Calculated properties

| Crystal | Symmetry | Case | Method | Remark | Result |
|---|---|---|---|---|---|
| CS2 | Cmce | at 2 GPa | r2SCAN-L | doubtful | hole conductivity effective mass (directional harmonic mean) 1.040 m₀ |
| C₂₈H₂₆Sn₂ | P1̄ | - | r2SCAN+D3(BJ) | doubtful | hole conductivity effective mass (directional harmonic mean) 3.196 m₀ |
| C₅H₇N₁₁O₆ | P1̄ | at p = 0.5 GPa | TM | doubtful | hole conductivity effective mass (directional harmonic mean) 4.511 m₀ |
| In₂ScYN₄ | R3m | (0001) in-plane biaxial strain of +1% | PBEsol | - | hole conductivity effective mass (directional harmonic mean) 0.418 m₀; strain energy 3.084 meV per atom; mean biaxial stress (tension positive) 3.892 GPa |